Simulation summary

We ran GGA-PBE on ordered Ge0.3Si0.7 in Imm2 and found that its ΔH_f is 0.02 eV/atom.
We ran WC on Sr4Al2TaNbO12 in I4/mmm (remark: doubtful: it includes the strain energy of another functional's geometry) and found that its ΔH_f is -3.19 eV/atom.